DFT results

Q: What does rVV10 give for a 2D sheet of ordered WSe0.5Te1.5 in Pmc2_1 (1 layer thick)?
A: The enthalpy of formation is 0.02 eV/atom.

Task: estimate the PET-MAD-S 1.6 (machine-learned potential) result for IrPt3Si4Sr4 in I-42m.
Answer: enthalpy of formation -0.78 eV/atom

Q: What does PET-MAD-S 1.6+D3(BJ) (machine-learned potential) give for ordered MoSe1.25Te0.75 in Cm?
A: The enthalpy of formation is -0.57 eV/atom.

Task: estimate the r²SCAN result for In4LuNi2Y in Amm2.
Answer: enthalpy of formation -0.51 eV/atom

Q: What does rev-vdW-DF2 give for Mg2Rh in P-62m (remark: doubtful: it includes the strain energy of another functional's geometry)?
A: The enthalpy of formation is -0.36 eV/atom.

Task: estimate the r²SCAN result for AlCoPdSc in F-43m (remark: doubtful: it includes the strain energy of another functional's geometry).
Answer: enthalpy of formation -0.70 eV/atom

Task: estimate the HSE result for InGa3N2As2 in P3m1 (remark: doubtful: it includes the strain energy of another functional's geometry).
Answer: enthalpy of formation -0.02 eV/atom

Q: What does r²SCAN give for MnO4Rb in Pnma?
A: The enthalpy of formation is -1.58 eV/atom.

Task: estimate the r2SCAN+D3(BJ)-ATM+SOC result for C5HfNbTi3 in I4mm (remark: doubtful: it includes the strain energy of another functional's geometry).
Answer: enthalpy of formation -0.99 eV/atom

Task: estimate the BEEF-vdW result for Cu2HfIn in Fm-3m (remark: doubtful: it includes the strain energy of another functional's geometry).
Answer: enthalpy of formation -0.13 eV/atom

Q: What does GGA-PBEsol give for AsHgP in R3m?
A: The enthalpy of formation is 0.09 eV/atom.

Q: What does MS0 give for Mg3Se4Sn in I-42m (remark: doubtful: it includes the strain energy of another functional's geometry)?
A: The enthalpy of formation is -1.02 eV/atom.

Q: What does GGA-PBEsol give for NiSbSn in Pmn2_1?
A: The enthalpy of formation is -0.22 eV/atom.

Task: estimate the DFT-LDA result for As3Ca3Mg6P2Sb in P31m (remark: doubtful: it includes the strain energy of another functional's geometry).
Answer: enthalpy of formation -0.95 eV/atom

Task: estimate the r²SCAN result for Gd2S3-type O3Y2.
Answer: enthalpy of formation -3.79 eV/atom
Measurements on O3Y2 (Ia-3) find a formation enthalpy of -1906.7 kJ/mol.

Q: What does HSE give for AsSr2 in I4/mmm (remark: doubtful: it includes the strain energy of another functional's geometry)?
A: The enthalpy of formation is -0.97 eV/atom.

Q: What does PET-MAD-S 1.6 (machine-learned potential) give for Ba2PbCaSe3S in P1?
A: The enthalpy of formation is -1.95 eV/atom.

Task: estimate the GGA-PBEsol result for PdPtSi2 in Pmn2_1.
Answer: enthalpy of formation -0.69 eV/atom

Task: estimate the r²SCAN result for MnFe4PtNi4 in P4mm (remark: doubtful).
Answer: enthalpy of formation -0.15 eV/atom

Task: estimate the MACE-MPA-0 (machine-learned potential) result for AlGaNSb in Cc.
Answer: enthalpy of formation -0.26 eV/atom

Task: estimate the PET-OMat-S (machine-learned potential) result for a 2D sheet of NiPSe3 in C2/m (1 layer thick) (remark: not the ground state; doubtful: it includes the strain energy of another functional's geometry).
Answer: enthalpy of formation -0.14 eV/atom

Task: estimate the GGA-PBEsol result for NbO8Sc2Ta in I-4.
Answer: enthalpy of formation -3.20 eV/atom

Task: estimate the LAK result for AlCuIrNb in F-43m (remark: doubtful: it includes the strain energy of another functional's geometry).
Answer: enthalpy of formation -0.59 eV/atom

Task: estimate the DFT-LDA result for Hf2Ir in I4/mmm (remark: doubtful: it includes the strain energy of another functional's geometry).
Answer: enthalpy of formation -0.69 eV/atom

Q: What does PBEsol+D3(BJ) give for HgMgS4Zn2 in Cm (remark: doubtful: it includes the strain energy of another functional's geometry)?
A: The enthalpy of formation is -0.82 eV/atom.

Q: What does r2SCAN+SOC give for Hf3ZrZn2In5 in Pm?
A: The enthalpy of formation is -0.29 eV/atom.

Q: What does GGA-PBEsol give for N3TiVZr in P3m1?
A: The enthalpy of formation is -1.65 eV/atom.

Task: estimate the PET-OMat-S (machine-learned potential) result for CuNiSiSr in P-6m2.
Answer: enthalpy of formation -0.39 eV/atom

Q: What does N12 give for Ca4AgCuN2 in Amm2 (remark: doubtful: it includes the strain energy of another functional's geometry)?
A: The enthalpy of formation is -0.37 eV/atom.

Q: What does r2SCAN+rVV10 give for FePt5Ni6 in Immm (remark: doubtful: it includes the strain energy of another functional's geometry)?
A: The enthalpy of formation is -0.14 eV/atom.

Q: What does r²SCAN give for Cs2OsCl6 in Fm-3m?
A: The enthalpy of formation is -1.46 eV/atom.

Q: What does DFT-LDA give for CdHg2Te5Zn2 in I-4m2 (remark: doubtful: it includes the strain energy of another functional's geometry)?
A: The enthalpy of formation is -0.18 eV/atom.